| formula | system | theory | shortest Sc bond length at the most stable site at the domain wall [angstrom] | net Bader charge of Sc at its preferred position at the wall [e] | distance from Sc to its nearest bonded neighbour in the preferred domain [angstrom] | Bader charge of Sc in its preferred domain [e] |
|---|---|---|---|---|---|---|
| Sc_Al substitutional defect at the 180° DW on (21-30) in wz-AlN | IDB*, kink density 1 per 2.5 cells, wall displacement via kink migration, charge 0, wall coverage one defect per 123 Å² | r2SCAN+rVV10 | 2.03 | 1.89 | 2.04 | 1.88 |